Computed values

* WF on Si-terminated tetragonal WSi2(112) with 9.6 preadsorbed F atoms per nm², in-plane cell area 1.24 nm²: rev-vdW-DF2 (remark: the surface itself rearranges; may include a further rebuilding of the surface) smallest bond length between W of the adsorbate and Si of the surface 2.52 Å, minimum W-W bond length between adsorbate and surface 3.00 Å, W-F bond length of the adsorbed species 1.86 Å